Computed values

We ran PBEsol + Landauer transport on Ni at the Σ19 (331) symmetric tilt grain boundary about [1-10] in fcc Cu (substitutional solute on the Cu site, 3.59 atoms nm⁻²) (remark: the same calculation in r2SCAN missed its lab check on pure metals' clean boundaries; the solute hardly binds there; the solute's site lies off the boundary plane; may not be converged) and found that its excess specific resistance relative to the clean boundary is 0.030 fΩ m², its Sharvin-corrected specific resistance is 0.281 fΩ m², its mean electron reflection probability is 24.6 % and its conductance per area from the Landauer formula is 0.8729 ×10¹⁵ S/m².
When the C impurity in a Σ13 [-111](431) symmetric tilt boundary of BCC W (at interstitial sites, 3.91 atoms nm⁻² of solute) is calculated with r2SCAN + Landauer transport (remark: this method missed its lab check on pure metals' clean boundaries; the solute changed the boundary's structure; the functionals differ widely on the added resistance; may not be converged), the excess specific resistance relative to the clean boundary is 0.030 fΩ m², the Sharvin-corrected specific resistance is 1.52 fΩ m², the mean electron reflection probability is 55.5 % and the conductance per area from the Landauer formula is 0.3660 ×10¹⁵ S/m².
When Mo at the Σ9 (114)[1-10] symmetric tilt grain boundary in fcc Ir (substitutional solute on the Ir site, 3.19 atoms nm⁻²) is calculated with LAK + Landauer transport (remark: the same calculation in r2SCAN missed its lab check on pure metals' clean boundaries; a lower structure may exist; may not be converged), the excess specific resistance relative to the clean boundary is 0.154 fΩ m², the Sharvin-corrected specific resistance is 0.724 fΩ m², the mean electron reflection probability is 59.4 % and the conductance per area from the Landauer formula is 0.8208 ×10¹⁵ S/m².
When a NiAl bicrystal (CsCl structure type) with Ni atoms replaced by Sn at its Σ9 (221)[1-10] symmetric tilt boundary (solute concentration per unit boundary area: 4.06 nm⁻²) is calculated with PBEsol + Landauer transport (remark: the same calculation in r2SCAN missed its lab check on pure metals' clean boundaries; a lower structure may exist; may not be converged), the excess specific resistance relative to the clean boundary is 0.21 fΩ m², the Sharvin-corrected specific resistance is 1.27 fΩ m², the mean electron reflection probability is 57.5 % and the conductance per area from the Landauer formula is 0.4518 ×10¹⁵ S/m².